Simulation summary

Within scalar-relativistic PBE0, an isolated pair of neutral Mg and Pb atoms (lowest electronic state found, relative to the separate atoms) (remark: not checked against measurements; lacks spin-orbit coupling, which matters here) is found to have an energy relative to the separated atoms at R = 1 Å of 130.0 eV, an energy relative to the separated atoms at R = 1.1 Å of 84.37 eV, an energy relative to the separated atoms at R = 1.2 Å of 55.97 eV, an energy relative to the separated atoms at R = 1.3 Å of 37.79 eV, an energy relative to the separated atoms at R = 1.4 Å of 25.92 eV and an energy relative to the separated atoms at R = 1.5 Å of 17.95 eV.
an isolated pair of neutral S and Mo atoms (lowest electronic state found, relative to the separate atoms) was studied in scalar-relativistic ωB97M-V (remark: not checked against measurements), where its energy relative to the separated atoms at R = 0.2 Å equals 12034.7 eV, its energy relative to the separated atoms at R = 0.25 Å equals 7366.4 eV, its energy relative to the separated atoms at R = 0.3 Å equals 4835.3 eV, its energy relative to the separated atoms at R = 0.35 Å equals 3367.6 eV, its energy relative to the separated atoms at R = 0.4 Å equals 2398.4 eV and its energy relative to the separated atoms at R = 0.45 Å equals 1707.8 eV.
an isolated system of one neutral silicon atom and one neutral barium atom (lowest state found, referenced to the free atoms) was studied in scalar-relativistic Hartree-Fock (remark: not checked against measurements), where its energy relative to the separated atoms at R = 0.6 Å equals 850.1 eV, its energy relative to the separated atoms at R = 0.7 Å equals 517.4 eV, its energy relative to the separated atoms at R = 0.8 Å equals 328.8 eV, its energy relative to the separated atoms at R = 0.9 Å equals 221.2 eV, its energy relative to the separated atoms at R = 1 Å equals 155.5 eV and its energy relative to the separated atoms at R = 1.1 Å equals 111.7 eV.
Within scalar-relativistic ωB97M-V, an isolated system of one neutral barium atom and one neutral rhenium atom (lowest state found, referenced to the free atoms) (remark: not checked against measurements) is found to have an energy relative to the separated atoms at R = 0.4 Å of 8780.8 eV, an energy relative to the separated atoms at R = 0.45 Å of 6090.7 eV, an energy relative to the separated atoms at R = 0.5 Å of 4378.0 eV, an energy relative to the separated atoms at R = 0.6 Å of 2417.4 eV, an energy relative to the separated atoms at R = 0.7 Å of 1390.8 eV and an energy relative to the separated atoms at R = 0.8 Å of 826.7 eV.
an isolated system of one neutral phosphorus atom and one neutral scandium atom (lowest state found, referenced to the free atoms) was studied in scalar-relativistic MP2 (remark: not checked against measurements), where its energy relative to the separated atoms at R = 2 Å equals -2.534 eV.
Within scalar-relativistic MP2, an isolated system of one neutral lanthanum atom and one neutral hafnium atom (lowest state found, referenced to the free atoms) (remark: not checked against measurements; lacks spin-orbit coupling, which matters here; far from CCSD(T), as second order isn't enough) is found to have an energy relative to the separated atoms at R = 1.8 Å of 6.983 eV.
an isolated system of one neutral germanium atom and one neutral antimony atom (lowest state found, referenced to the free atoms) was studied in scalar-relativistic MP2 (remark: not checked against measurements), where its energy relative to the separated atoms at R = 1.4 Å equals 29.19 eV, its energy relative to the separated atoms at R = 1.5 Å equals 18.23 eV, its energy relative to the separated atoms at R = 1.6 Å equals 10.84 eV, its energy relative to the separated atoms at R = 1.8 Å equals 2.525 eV, its energy relative to the separated atoms at R = 2 Å equals -0.869 eV and its energy relative to the separated atoms at R = 2.2 Å equals -2.252 eV.
Within scalar-relativistic PBE0, an isolated system of one neutral krypton atom and one neutral strontium atom (lowest state found, referenced to the free atoms) (remark: not checked against measurements) is found to have an energy relative to the separated atoms at R = 3.5 Å of 0.143 eV, an energy relative to the separated atoms at R = 3.75 Å of 0.081 eV and an energy relative to the separated atoms at R = 4 Å of 0.042 eV.
Within scalar-relativistic r²SCAN, an isolated pair of neutral Al and Xe atoms (lowest electronic state found, relative to the separate atoms) (remark: not checked against measurements) is found to have an energy relative to the separated atoms at R = 2 Å of 4.743 eV, an energy relative to the separated atoms at R = 2.2 Å of 2.429 eV, an energy relative to the separated atoms at R = 2.4 Å of 1.238 eV, an energy relative to the separated atoms at R = 2.6 Å of 0.616 eV, an energy relative to the separated atoms at R = 2.8 Å of 0.290 eV and an energy relative to the separated atoms at R = 3 Å of 0.120 eV.
an isolated system of one neutral chromium atom and one neutral cobalt atom (lowest state found, referenced to the free atoms) was studied in scalar-relativistic CCSD(T) (remark: not checked against measurements), where its energy relative to the separated atoms at R = 0.25 Å equals 7144.2 eV, its energy relative to the separated atoms at R = 0.3 Å equals 4581.6 eV, its energy relative to the separated atoms at R = 0.35 Å equals 3103.7 eV, its energy relative to the separated atoms at R = 0.4 Å equals 2199.9 eV, its energy relative to the separated atoms at R = 0.45 Å equals 1571.4 eV and its energy relative to the separated atoms at R = 0.5 Å equals 1092.7 eV.
a neutral Xe atom interacting with a second neutral Xe atom in vacuum (lowest state found, referenced to the free atoms) was studied in scalar-relativistic LDA (remark: the same calculation in r2SCAN missed its lab check on noble gases' repulsion below 80 eV), where its energy relative to the separated atoms at R = 2.4 Å equals 5.070 eV, its energy relative to the separated atoms at R = 2.6 Å equals 2.747 eV, its energy relative to the separated atoms at R = 2.8 Å equals 1.430 eV, its energy relative to the separated atoms at R = 3 Å equals 0.699 eV, its energy relative to the separated atoms at R = 3.25 Å equals 0.244 eV and its energy relative to the separated atoms at R = 3.5 Å equals 0.050 eV.
an isolated pair of neutral Zr and Tl atoms (lowest electronic state found, relative to the separate atoms) was studied in scalar-relativistic LDA (remark: not checked against measurements), where its energy relative to the separated atoms at R = 0.8 Å equals 717.9 eV, its energy relative to the separated atoms at R = 0.9 Å equals 438.3 eV and its energy relative to the separated atoms at R = 1 Å equals 275.0 eV.
an isolated system of one neutral molybdenum atom and one neutral tin atom (lowest state found, referenced to the free atoms) was studied in scalar-relativistic LDA (remark: not checked against measurements), where its energy relative to the separated atoms at R = 1.4 Å equals 44.39 eV, its energy relative to the separated atoms at R = 1.5 Å equals 28.99 eV, its energy relative to the separated atoms at R = 1.6 Å equals 18.15 eV, its energy relative to the separated atoms at R = 1.8 Å equals 5.757 eV, its energy relative to the separated atoms at R = 2 Å equals 0.364 eV and its energy relative to the separated atoms at R = 2.2 Å equals -1.731 eV.
Within scalar-relativistic LDA, an isolated system of one neutral scandium atom and one neutral palladium atom (lowest state found, referenced to the free atoms) (remark: not checked against measurements) is found to have an energy relative to the separated atoms at R = 0.25 Å of 9950.6 eV, an energy relative to the separated atoms at R = 0.3 Å of 6607.1 eV, an energy relative to the separated atoms at R = 0.35 Å of 4430.7 eV, an energy relative to the separated atoms at R = 0.4 Å of 3094.0 eV, an energy relative to the separated atoms at R = 0.45 Å of 2228.9 eV and an energy relative to the separated atoms at R = 0.5 Å of 1644.9 eV.
Within scalar-relativistic LDA, an isolated system of one neutral nitrogen atom and one neutral cadmium atom (lowest state found, referenced to the free atoms) (remark: not checked against measurements) is found to have an energy relative to the separated atoms at R = 1.6 Å of 1.675 eV, an energy relative to the separated atoms at R = 1.8 Å of 0.117 eV, an energy relative to the separated atoms at R = 2 Å of -0.457 eV and an energy relative to the separated atoms at R = 2.2 Å of -0.632 eV.
an isolated pair of neutral Fe and Xe atoms (lowest electronic state found, relative to the separate atoms) was studied in scalar-relativistic MP2 (remark: not checked against measurements; less sure, as one determinant describes the pair poorly), where its energy relative to the separated atoms at R = 1.2 Å equals 71.32 eV and its energy relative to the separated atoms at R = 2.4 Å equals 1.135 eV.